Calculated properties

Ba2SrTaO6 in C2/m, (010) surface, 12.1 Å film by DFT (LDA) → work function φ 5.18 eV
Ti5Ir6Zn in Immm, (001) surface, 12.3 Å film by r2SCAN+D3(BJ)-ATM → work function φ 4.66 eV